[DFT (r2SCAN)] Co15Ni2Pb in No. 63 (remark: the magnetic order is undecided): net magnetization = 1.59 Bohr magnetons per atom